At the Boltzmann equation in PET-MAD, on a structure that the potential relaxed and DFT didn't level, NaCoO2 (space group P63/mmc) (temperature: 300) shows a proportion of heat-carrying phonon scattering due to 4-phonon interactions at room temperature (Peierls-Boltzmann equation, machine-learning force field) of 9 % and a phonon mean free path at 50% cumulative lattice thermal conductivity at room temperature (BTE, machine-learning potential) of 42.3 nm.

According to Boltzmann equation in PET-MAD, on a structure that the potential relaxed and DFT didn't, PbHgP₁₄ (space group Pnma) (temperature: 300) has a proportion of heat-carrying phonon scattering due to 4-phonon interactions at room temperature (Peierls-Boltzmann equation, machine-learning force field) of 6 %, a phonon mean free path at 50% cumulative lattice thermal conductivity at room temperature (BTE, machine-learning potential) of 16.3 nm, a lattice contribution to the a-axis thermal conductivity at room temperature (MLFF + BTE) of 0.65 W m-1 K-1, a bb component of the lattice thermal conductivity tensor at room temperature (BTE with MLIP force constants) of 6.40 W m-1 K-1 and a c-axis lattice thermal conductivity at room temperature from the Boltzmann transport equation with a machine-learned potential of 0.71 W m-1 K-1.

According to Boltzmann equation in PET-MAD, on a structure that the potential relaxed and DFT didn't, RbCs₂SbO₃ (space group P2₁3) (temperature: 300) has a proportion of heat-carrying phonon scattering due to 4-phonon interactions at room temperature (Peierls-Boltzmann equation, machine-learning force field) of 14 % and a phonon mean free path at 50% cumulative lattice thermal conductivity at room temperature (BTE, machine-learning potential) of 17.7 nm.